DFT results

We ran r2SCAN+SOC on C14 ScOs2 and found that its DOS near E_F (about ±0.4 eV) is 0.826 states/eV per atom.